ZrNbMo$_{2}$ (P2/m) by SevenNet-l3i5 (machine-learned potential) → formation energy 0.02 eV per atom
Y$_{2}$Ga$_{3}$Al$_{3}$N$_{8}$ (Pm) by GGA-PBE (remark: doubtful: it includes the strain energy of another functional's geometry) → formation energy -0.95 eV per atom
SnCdSSe (Pmm2) by revPBE → formation energy -0.40 eV per atom
W$_{2}$V$_{2}$Ge$_{3}$Si$_{5}$ (Pm) by SevenNet-0 (machine-learned potential) → formation energy -0.29 eV per atom
Mn9Co3O16 (P-4m2) by PBE+U → formation energy -1.88 eV per atom
Pd$_{4}$Pt$_{2}$Si$_{3}$ (Amm2) by PET-OMat-S (machine-learned potential) → formation energy -0.71 eV per atom
TiNb$_{5}$N$_{6}$ (Cmmm) by r²SCAN → formation energy -1.30 eV per atom
ordered Mg$_{0.2}$Zn$_{0.8}$O (Cm) by LDA (remark: doubtful: it includes the strain energy of another functional's geometry) → formation energy -1.94 eV per atom
NbMoN2 (P-6m2) by optB88-vdW (remark: doubtful: it includes the strain energy of another functional's geometry) → formation energy -0.89 eV per atom
ordered ZrS$_{0.75}$Se$_{1.25}$ (P3m1) by PET-MAD-S 1.6 (machine-learned potential) (remark: doubtful: it includes the strain energy of another functional's geometry) → formation energy -1.66 eV per atom
ordered Cd$_{0.5}$Zn$_{0.5}$O (P$\bar{4}$m2) by LDA → formation energy -1.34 eV per atom
Ga4AlBN6 (Cm) by MACE-MPA-0 (machine-learned potential) → formation energy -0.64 eV per atom
Sn$_{3}$S$_{2}$Se$_{4}$ (P$\bar{3}$m1), 33% unlike-species pairs, P$\bar{3}$m1 ordering by PBE+D3(BJ) → formation energy -0.41 eV per atom
ZrHfSiGe (Pmmm) by GGA-PBEsol → formation energy -0.59 eV per atom
ordered Mg$_{0.5}$Hg$_{0.5}$O (P3m1) by MACE-MPA-0 (machine-learned potential) → formation energy -1.48 eV per atom
NbC (columbium carbide) (P6$_{3}$mc) by PET-MAD-S 1.6 (machine-learned potential) → formation energy -0.14 eV per atom; vs experiment: NbC (Fm-3m): formation enthalpy -138.9 kJ/mol (298 K)
CoMn$_{3}$B$_{2}$ (Fmm2) by optB86b-vdW (remark: doubtful: it includes the strain energy of another functional's geometry) → formation energy -0.36 eV per atom
Ir2PtNiSi4 (Pm) by PET-OMat-S (machine-learned potential) → formation energy -0.66 eV per atom
In3GaTe4 (P3m1) by LDA (remark: doubtful: it includes the strain energy of another functional's geometry) → formation energy -0.27 eV per atom
TaHf$_{3}$Si$_{3}$Ge (Pm) by PET-MAD-S 1.6 (machine-learned potential) (remark: doubtful: the cells may differ in a second way, such as a distortion that only some of them made, so their differences needn't come from the stated change) → formation energy -0.71 eV per atom
TbMnHgIn$_{3}$ (Cmcm) by GGA-PBE → formation energy -0.14 eV per atom
HfSnTi2O8 (P2) by GGA-PBE → formation energy -2.76 eV per atom
ordered Ti$_{0.5}$Zr$_{0.5}$C (P4/mmm) by r²SCAN → formation energy -0.95 eV per atom
MoCrSe6 (Pm) by PBE+D3(BJ) → formation energy 0.05 eV per atom